Calculated properties

At the LAK level, RhCuAl3 (I4mm, no. 107) (remark: doubtful: it includes the strain energy of another functional's geometry) shows a formation energy of -0.50 eV per atom.
At the PET-OMAD-S (machine-learned potential) level, PtHg8 (I4/mmm, no. 139) shows a formation energy of 0.08 eV per atom.
At the PBEsol level, CuCd2ScTe4 (Ama2, no. 40) shows a formation energy of -0.46 eV per atom.
At the HSE06 level, Mn2Co3Ge (P6_3/mmc, no. 194) (remark: doubtful: it includes the strain energy of another functional's geometry) shows a formation energy of -0.17 eV per atom.
According to PBEsol, Na2FeSnS4 (Fmm2, no. 42) has a formation energy of -0.64 eV per atom.
According to HSE06, Rb2SiH6 (Fm-3m, no. 225) has a formation energy of -0.20 eV per atom.
At the r²SCAN level, KNa2Au3AsP (P1) (remark: doubtful: it includes the strain energy of another functional's geometry) shows a formation energy of -0.51 eV per atom.
According to vdW-DF-cx, Nb8CuNi3Al12 (R-3m, no. 166) (remark: doubtful: it includes the strain energy of another functional's geometry) has a formation energy of -0.45 eV per atom.
At the r2SCAN+rVV10 level, Nb2GaCl6 (C2/m, no. 12) shows a formation energy of -1.36 eV per atom.
At the PBEsol level, MnCrF5 (C2/c, no. 15) shows a formation energy of -2.46 eV per atom.
According to r2SCAN+D3(BJ), LuInO3 (Cmc21) has a formation energy of -2.81 eV per atom.
According to PET-OMat-S (machine-learned potential), MnCo7 (I4/mmm, no. 139) has a formation energy of 0.07 eV per atom.
At the PET-OMat-S (machine-learned potential) level, TiFeCoIn (F-43m, no. 216) shows a formation energy of -0.17 eV per atom.
At the r2SCAN+SOC level, La4Pd3Rh (P-1, no. 2) (P1 order with 50% unlike pairs) (remark: doubtful: it includes the strain energy of another functional's geometry) shows a formation energy of -0.85 eV per atom.
At the r²SCAN level, CuScSnSe4 (Imma, no. 74) shows a formation energy of -0.93 eV per atom.
At the r²SCAN level, Ir5Pt3 (I-4m2, no. 119) shows a formation energy of 0.10 eV per atom.